Calculations on hydrogen adatom on Si-terminated PtSi(011) (lattice axes b < a < c) bearing 7.6 preadsorbed F atoms per square nanometre (slab cell with a surface area of 1.58 nm²) with rev-vdW-DF2 (remark: the surface itself rearranges; the layer rearranges into a lower form than its reference; an adsorbed state may be short-lived; the layer has a lower arrangement that the search missed; may include a further rebuilding of the surface) yield a shortest bond from adsorbate H to surface Pt of 1.59 Å.